With transition-state theory on r²SCAN+rVV10, we obtain for the reaction Cl* + H* → HCl(g) (recombinative desorption) at two bonded surface atoms (Ge-Cl and Ge-H) on H/Ge(110) surface, H-covered everywhere but the reaction site (lateral cell area of 1.36 nm²) (remark: this method missed its lab check on barriers; the products lie above the transition state) a log10 of the rate constant in s⁻¹ at 300 °C of -3.8, a log10 of the rate constant in s⁻¹ at 400 °C of -1.2 and a log10 of the rate constant in s⁻¹ at 500 °C of 0.7. Calculations on InTe-II (r2SCAN lattice parameters and atomic positions) with r²SCAN with spin–orbit coupling (remark: without dispersion, so weakly bound layers or chains may lie too far apart) yield a mean Fermi velocity vF of 10.7 ×10⁵ m/s. Calculations on an iron interstitial defect (Fe_i) in β-Si3N4 [P63/m] (M_tot = 2 μ_B at q = 0, M_tot = 3 μ_B at q = -1, metastable state at q = 0) with DD-r²SCAN (remark: a lower electronic state was found) yield a trap level Et − Ev (0/-) of 3.27 eV and a trap depth Ec − Et (0/-) of 3.68 eV. Calculations on Si [Fd-3m] (under [211] uniaxial tensile stress) with GGA-PBEsol (remark: not checked against measurements) yield a critical engineering strain εc at peak tensile stress of 22.5 %. Calculations on 2H-WSe2 (P63/mmc) with 12.5% of the W atoms replaced by Nb (2.0×10²¹ cm⁻³) (neutral dopants periodically arranged in the layered bulk, cell fixed to the undoped r2SCAN+rVV10 one, spin-orbit interaction omitted) with LAK on r²SCAN+rVV10 geometries (remark: the same calculation in HSE06 missed its lab check) yield a theoretical doped-minus-undoped band gap difference using the host-like band edges of -0.096 eV. Calculations on cyclo[CCHCHCHCHCH] adsorbed on Mo/N-terminated β-Mo2N(001) with RPBE//rev-vdW-DF2 (remark: the same calculation in rev-vdW-DF2 missed its lab check) yield a ΔE_form (ref. CH4(g) and H2(g)) of 6.91 eV. Calculations on the reaction CH2C(C)C(CH2)CH2* → CH2CCH2* + CH2CC* on Al-terminated RuAl(100) with rev-vdW-DF2 (remark: this method missed its lab check) yield an activation energy (Ea) relative to the adsorbed reactant state of 1.39 eV. Calculations on gaseous Ta(GeH3)Cl4 with PBE0-D3(BJ) yield a Ta-Ge bond length (central atom to ligand) of 2.676 angstrom, a minimum Ta-Cl distance from the central atom to a ligand of 2.263 angstrom, a longest Ta-Cl bond length, centre to ligand of 2.293 angstrom, an intrinsic atomic orbital (IAO) charge of the central Ta atom of 1.16 e and a net Bader charge on the Ta center of 2.22 e. With r²SCAN with half a core hole, we obtain for the mean spectrum of 8 random O atoms in amorphous oxide of In and Ga in the atomic ratio 1:1 (quenched structure 2, no defects, broadening of 1 eV, energy axis shifted so the ZnO peak matches experiment) (remark: not checked against measurements; a learned potential made the glass) an O K-edge XAS peak cross-section (1st of 2 peaks) of 0.88 Mb and an O K-edge absorption cross section at the 2nd of 2 peaks of 0.98 Mb. With vdW-DF2, we obtain for atomic Br adsorbed on bare C54-TiSi2(001) (coverage of 0.64 nm⁻²) (remark: not checked against measurements; the clean slab may have lower forms; the thin slab distorts; the surface is metastable, as it has a lower form; a bond of the surface opens) an Ead (negative values indicate attraction to the surface) of -3.18 eV and a ΔE_ads relative to ½ Br2(g) of -2.12 eV. With r2SCAN meta-GGA, we obtain for an unsupported (111) film with a thickness of 0.46 nm, made of Al [Fm-3m] (2-atomic-layer-thick film) (remark: not checked against measurements) an excess energy with respect to bulk at 0 K of 0.389 eV per atom and an excess energy per unit nominal surface area at 0 K of 0.91 J/m². Calculations on dissociative electron ionisation of an isolated NbBr3 molecule giving neutral NbBr2, Br⁺ and 2 outgoing electrons with r²SCAN-D4//ωB97X-D3(BJ) (remark: not checked against measurements) yield a thermochemical threshold at 0 K of 15.59 eV. Calculations on gaseous Ge(allyl)2 (name: bis(allyl)germanium) with binary-encounter-Bethe (BEB) theory on Hartree-Fock orbitals with an ωB97M-V threshold (remark: not checked against measurements) yield a maximum total ionisation cross section by electron impact of 18.7 Å² and an electron energy E_max at peak ionization cross section of 68 eV. Calculations on an In atom (bonded to 6 O at 2.12 to 2.57 Å) in amorphous oxide of In and Zn in the atomic ratio 1:1 (undefected host, quenched structure no. 3) with HSE06 on r²SCAN geometries (remark: such values missed their lab check, which had only other elements; a learned potential made the glass) yield a quadrupole coupling constant C_Q of ¹¹⁵In of -231 MHz. Calculations on adsorbed TiCl4 on clean GaAs(110) (adsorbed without dissociation, 0.74/nm²) with RPBE-D3//r²SCAN+rVV10 (remark: the same calculation in r2SCAN+rVV10 missed its lab check) yield an Ead (negative values indicate attraction to the surface) of -0.72 eV. Calculations on the gas-phase ion-pair formation e⁻ + SiH(NMe2) → SiH⁺ + NMe2⁻ + e⁻ with ωB97M-V//ωB97X-D3(BJ) (remark: not checked against measurements) yield a thermochemical threshold at 0 K of 11.36 eV.